Simulation summary

| Compound | Symmetry | System | Theory | Remark | Result |
|---|---|---|---|---|---|
| rhombohedral InSbSTe2 | #160 | sheet, 2L | r²SCAN+rVV10 | doubtful | work function 5.7 eV |
| orthorhombic TiPdSi2 | #26 | - | PET-OMAD-S (machine-learned potential) | - | volume 14 Å³ per atom |
| MgCdS2 | P3m1 | P substituting for S (next to 1 Cd and 3 Mg), 1 in 18 | vdW-DF2 | doubtful: it includes the strain energy of another functional's geometry | substitution energy 3.3 eV |
| tetragonal In2AlSb3 | #119 | (100)-oriented surface, 6.8 Å thin film | PBE+D3 | - | ionization energy 4.6 eV |
| GaAl5P6 | C222 | - | PBE | - | computed widest gap near the Fermi level 1.638 eV; computed gap between filled and empty levels 1.638 eV |
| MnFe6 | C2/m | - | PBE | doubtful | shortest distance between two atoms 2.400 Å |
| trigonal ZrTaTe4 | #164 | - | LDA | - | density of states within about 0.4 eV of the Fermi level 0.497 states/eV per atom |
| rammelsbergite (nickel diarsenide) | #58 | (010)-oriented surface, 8.6 Å thin film | LDA | doubtful: it includes the strain energy of another functional's geometry | surface energy 1.3 J/m² |